Simulation summary

surface reaction HCOOH_ads → COOH_ads + H_ads on Ir(111) with 3.9 × 10¹⁴ cm⁻² of preadsorbed CO, 1.03 nm² cell
functional: RPBE//rev-vdW-DF2
remark: the reactant is unbound in this method, so this means little
activation energy from the adsorbed reactant: 0.89 eV

CHCCO(ads) → CHC(ads) + CO(ads) on Rh(100)
functional: RPBE//rev-vdW-DF2
activation energy from the adsorbed reactant: 0.41 eV

the reaction CH3CH2OH* → CH3CHOH* + H* on Ru(0001) precovered with 2.9 tmm per nm², 1.02 nm² cell, tmm: trimethylenemethane
functional: optB88-vdW//rev-vdW-DF2
remark: the same calculation in rev-vdW-DF2 missed its lab check on clean surfaces' barriers
activation energy from the adsorbed reactant: 1.55 eV
activation barrier for the back reaction starting from separately adsorbed products: 0.85 eV
transition-state level on the energy profile, with the gas-phase reactant as zero: 1.14 eV

reaction ScCp2Cl* → ScCp2* + Cl* on Al/Sc-terminated Al3Sc(111) precovered with 10.3 Sc per nm², 2.03 nm² cell
functional: optB88-vdW//rev-vdW-DF2
remark: the same calculation in rev-vdW-DF2 missed its lab check on clean surfaces' barriers; the program warned about an electronic state; an adsorbed state may be short-lived; it may split as it lands
activation energy from the adsorbed reactant: 0.14 eV

reaction AlCl3* → AlCl2* + Cl* on Al-terminated θ-CuAl2(001) precovered with 3.8 (Cp) per nm², 1.83 nm² cell
functional: r2SCAN+rVV10//rev-vdW-DF2
remark: the same calculation in rev-vdW-DF2 missed its lab check on clean surfaces' barriers; the surface itself rearranges; the layer rearranges into a higher form than its reference, and a lower one may exist; the search may have missed a lower arrangement of the layer; only an estimate, as no saddle converged
activation energy from the adsorbed reactant: 1.50 eV

CH<sub>3</sub>NH(ads) → CH<sub>2</sub>NH(ads) + H(ads) on RuAl(110) with mixed Al/Ru termination
functional: optB88-vdW//rev-vdW-DF2
remark: the same calculation in rev-vdW-DF2 missed its lab check
activation energy from the adsorbed reactant: 0.54 eV

reaction Al(CH3CH(CH2)CH3)(Me-amd)* → Al(CH3CH(CH2)CH3)* + Me-amd* on Al/Cu-terminated η2-CuAl(001) (axes b < c < a), Me-amd: N,N'-dimethylacetamidinate
functional: r2SCAN+rVV10//rev-vdW-DF2
remark: the same calculation in rev-vdW-DF2 missed its lab check; a much lower path may exist
activation energy from the adsorbed reactant: 1.16 eV

H abstraction from adsorbed AlH<sub>2</sub>(N(CH<sub>3</sub>)<sub>3</sub>), giving AlH(N(CH<sub>3</sub>)<sub>3</sub>)* + H*, on Pt(111)
functional: r2SCAN+rVV10//rev-vdW-DF2
remark: the same calculation in rev-vdW-DF2 missed its lab check; a pose with a barely broken bond is lower; the path may rise further; only an estimate, as no saddle converged
activation energy from the adsorbed reactant: 0.14 eV

the reaction TaH2(NH2)Cp2* → TaH2Cp2* + NH2* on N-terminated ε-TaN(10-11)
functional: optB88-vdW//rev-vdW-DF2
remark: the same calculation in rev-vdW-DF2 missed its lab check; the barrier may be too low, as DFT didn't follow the whole path
activation energy from the adsorbed reactant: 1.08 eV

reaction TiCpCl3* → TiCpCl2* + Cl* on Si/Ti-terminated C54-TiSi2(131) (axes a < b < c)
functional: RPBE//rev-vdW-DF2
remark: the barrier may be too low, as DFT didn't follow the whole path; it probably has a faster way to split
activation energy from the adsorbed reactant: 0.01 eV
transition-state level on the energy profile, with the gas-phase reactant as zero: -0.92 eV

TaI<sub>5</sub>(a) → TaI<sub>4</sub>(a) + I(a) on Si-terminated TaSi<sub>2</sub>(10-12) predosed to a coverage of 13.8 H atoms/nm², 1.53 nm² cell
functional: optB88-vdW//rev-vdW-DF2
remark: the same calculation in rev-vdW-DF2 missed its lab check on clean surfaces' barriers; the surface itself rearranges; the layer rearranges into a higher form than its reference, and a lower one may exist
activation energy from the adsorbed reactant: 1.20 eV
transition-state level on the energy profile, with the gas-phase reactant as zero: -0.26 eV

the reaction SiH3N(C(CH3)(NCH3))(CH3)* → SiH2N(C(CH3)(NCH3))(CH3)* + H* on Ni/Si-terminated NiSi(010) (axes b < a < c)
functional: optB88-vdW//rev-vdW-DF2
remark: the same calculation in rev-vdW-DF2 missed its lab check; it probably has a faster way to split
activation energy from the adsorbed reactant: 0.01 eV
transition-state level on the energy profile, with the gas-phase reactant as zero: -1.96 eV

reaction CH3C(C)C(C)CH3* → 2 CH3CC* on Ru/Si-terminated CsCl-type RuSi(110) precovered with 14.4 Si per nm², 0.97 nm² cell
functional: RPBE//rev-vdW-DF2
remark: the surface itself rearranges; the layer rearranges into a higher form than its reference, and a lower one may exist; the barrier may be too low, as DFT didn't follow the whole path
activation energy from the adsorbed reactant: 3.13 eV

Al(Me-amd)(CH<sub>3</sub>)(ads) → Al(CH<sub>3</sub>)(ads) + Me-amd(ads) on Al-terminated Ni<sub>2</sub>Al<sub>3</sub>(10-11), Me-amd: N,N'-dimethylacetamidinate
functional: r2SCAN+rVV10//rev-vdW-DF2
remark: the same calculation in rev-vdW-DF2 missed its lab check
activation energy from the adsorbed reactant: 0.88 eV

reaction Co(iPr-amd)2* → Co(iPr-amd)* + iPr-amd* on Si-terminated CoSi2(111) precovered with 2.0 N(CH3)2 per nm², 1.49 nm² cell, iPr-amd: N,N'-diisopropylacetamidinate
functional: RPBE//rev-vdW-DF2
remark: a lower path may have been missed; only an estimate, as no saddle converged; may be bound too weakly, as this method favours another spin; the reactant is unbound in this method, so this means little
activation energy from the adsorbed reactant: 2.54 eV

dissociation step Mo(NH<sub>3</sub>)P(ad) → MoP(ad) + NH<sub>3</sub>(ad) on β-Mo<sub>2</sub>N(001) with mixed Mo/N termination
functional: optB88-vdW//rev-vdW-DF2
remark: the same calculation in rev-vdW-DF2 missed its lab check
activation energy from the adsorbed reactant: 0.84 eV

elementary step Hf(NH<sub>3</sub>)F<sub>2</sub>* → HfF<sub>2</sub>* + NH<sub>3</sub>* on HfN(100) with mixed Hf/N termination
functional: rev-vdW-DF2
remark: this method missed its lab check
activation energy from the adsorbed reactant: 0.92 eV

*SiH<sub>2</sub>Br<sub>2</sub> → *SiHBr<sub>2</sub> + *H over W(110)
functional: optB88-vdW//rev-vdW-DF2
remark: the same calculation in rev-vdW-DF2 missed its lab check; it probably has a faster way to split; the saddle is mainly another motion than the bond's breaking; further bonds break past the saddle
activation energy from the adsorbed reactant: 0.14 eV
transition-state level on the energy profile, with the gas-phase reactant as zero: -2.55 eV

the reaction H2O2* → OOH* + H* on Co(0001)
functional: r2SCAN+rVV10//rev-vdW-DF2
remark: the same calculation in rev-vdW-DF2 missed its lab check; only an estimate, as no saddle converged; a reactant or product has no intact minimum; further bonds break past the saddle
activation energy from the adsorbed reactant: 0.82 eV
transition-state level on the energy profile, with the gas-phase reactant as zero: 0.15 eV

loss of CH<sub>3</sub>CH(CH<sub>2</sub>)CH<sub>3</sub> from Al(CH<sub>3</sub>CH(CH<sub>2</sub>)CH<sub>3</sub>)2(EtCp)* to give Al(CH<sub>3</sub>CH(CH<sub>2</sub>)CH<sub>3</sub>)(EtCp)* and CH<sub>3</sub>CH(CH<sub>2</sub>)CH<sub>3</sub>* on the mixed Al/Co termination of CoAl(110)
functional: optB88-vdW//rev-vdW-DF2
remark: the same calculation in rev-vdW-DF2 missed its lab check; the program warned about an electronic state; an adsorbate's ring lies on the surface, and has nearly left its metal
activation energy from the adsorbed reactant: 0.29 eV

Al(CH<sub>3</sub>)<sub>3</sub>F(a) → Al(CH<sub>3</sub>)<sub>3</sub>(a) + F(a) on Al-terminated Al<sub>3</sub>Ta(110) predosed to a coverage of 8.6 C atoms/nm², 1.4 nm² cell
functional: optB88-vdW//rev-vdW-DF2
remark: the same calculation in rev-vdW-DF2 missed its lab check on clean surfaces' barriers; the surface itself rearranges; the layer rearranges into a lower form than its reference; the layer has a lower arrangement that the search missed; counts from the reactant's rearranged layer; may include a further rebuilding of the surface; further bonds break past the saddle
activation energy from the adsorbed reactant: 0.96 eV

the reaction Si3H8* → SiH3SiH2* + SiH3* on Si-terminated NbSi2(10-12) precovered with 13.7 Si per nm², 1.53 nm² cell
functional: RPBE//rev-vdW-DF2
remark: the layer has a lower arrangement that the search missed; the reactant is unbound in this method, so this means little
activation energy from the adsorbed reactant: 1.10 eV

the reaction HCOOH* → HCO* + OH* on Mo(110) precovered with 1.7 (CH3)3CN per nm², 1.75 nm² cell
functional: r2SCAN+rVV10//rev-vdW-DF2
remark: the same calculation in rev-vdW-DF2 missed its lab check on clean surfaces' barriers
activation energy from the adsorbed reactant: 0.27 eV
activation barrier for the back reaction starting from separately adsorbed products: 1.94 eV

Hf(CH<sub>3</sub>NCH<sub>2</sub>)* dissociation to Hf* + CH<sub>3</sub>NCH<sub>2</sub>* on the Si-terminated (210) surface of HfSi, axes ordered b < c < a
functional: optB88-vdW//rev-vdW-DF2
remark: the same calculation in rev-vdW-DF2 missed its lab check; the saddle has no imaginary mode on a rigid slab
activation energy from the adsorbed reactant: 1.31 eV

reaction Ni(CH2CHCH2)(Cp)* → Ni(Cp)* + CH2CHCH2* on Al/Ni-terminated NiAl(110) precovered with 12.8 Al per nm², 0.94 nm² cell
functional: RPBE//rev-vdW-DF2
remark: the surface itself rearranges; the barrier may be far too high, as the path may not begin at the reactant's lowest pose
activation energy from the adsorbed reactant: 1.29 eV

Si<sub>2</sub>H<sub>6</sub> decomposition (Si<sub>2</sub>H<sub>6</sub>* → 2 SiH<sub>3</sub>*) on Si-terminated NiSi<sub>2</sub>(111) predosed with 7.8 CO per nm², 1.15 nm² cell
functional: RPBE//rev-vdW-DF2
remark: the surface itself rearranges; the layer rearranges into a lower form than its reference; the layer has a lower arrangement that the search missed; counts from the reactant's rearranged layer; the top may be too high, as its layer is in a higher form than the reactant's; the layer is metastable; the reactant is unbound in this method, so this means little
activation energy from the adsorbed reactant: 1.71 eV

reaction Al(N(CH3)2)3* → Al(N(CH3)2)2* + N(CH3)2* on Al-terminated D023-ZrAl3(110)
functional: RPBE//rev-vdW-DF2
activation energy from the adsorbed reactant: 0.60 eV
transition-state level on the energy profile, with the gas-phase reactant as zero: -0.56 eV

the reaction Si2Cl6* → SiCl2SiCl3* + Cl* on Si-terminated Mo3Si(110) precovered with 5.2 I per nm², 1.35 nm² cell
functional: RPBE//rev-vdW-DF2
remark: a lower path may have been missed; only an estimate, as no saddle converged; the reactant is unbound in this method, so this means little
activation energy from the adsorbed reactant: 1.79 eV

reaction Al(CH3)3* → Al(CH3)2* + CH3* on Al-terminated γ-TiAl(110) precovered with 8.8 Cl per nm², 1.37 nm² cell
functional: rev-vdW-DF2
remark: this method missed its lab check on clean surfaces' barriers; the surface itself rearranges; the layer rearranges into a lower form than its reference; an adsorbed state may be short-lived; the layer has a lower arrangement that the search missed; counts from the reactant's rearranged layer; the search may have missed a lower arrangement of the layer; may include a further rebuilding of the surface; the layer is metastable
activation energy from the adsorbed reactant: 0.49 eV

elementary reaction SiH<sub>3</sub>N(CH<sub>3</sub>)<sub>2</sub>* → N(CH<sub>3</sub>)<sub>2</sub>* + SiH<sub>3</sub>* on the Sc–Si termination of ScSi(010) (indices for a cell with c < a < b)
functional: r2SCAN+rVV10//rev-vdW-DF2
remark: the same calculation in rev-vdW-DF2 missed its lab check; the saddle has no imaginary mode on a rigid slab
activation energy from the adsorbed reactant: 0.46 eV
transition-state level on the energy profile, with the gas-phase reactant as zero: -1.39 eV

reaction Ni(CH2CHCH2)2* → Ni(CH2CHCH2)* + CH2CHCH2* on Ni-terminated δ-Ni2Si(100) (axes b < a < c) precovered with 13.4 Si per nm², 1.05 nm² cell
functional: RPBE//rev-vdW-DF2
remark: the surface itself rearranges
activation energy from the adsorbed reactant: 0.60 eV
transition-state level on the energy profile, with the gas-phase reactant as zero: -1.22 eV

the reaction SiF2N(CH3)2* → N(CH3)2* + SiF2* on Si/Ti-terminated Ti5Si3(0001)
functional: r2SCAN+rVV10//rev-vdW-DF2
remark: the same calculation in rev-vdW-DF2 missed its lab check; run without spin, with rev-vdW-DF2's change with spin added; the program warned about an electronic state; the barrier may be too low, as DFT didn't follow the whole path
activation energy from the adsorbed reactant: 1.42 eV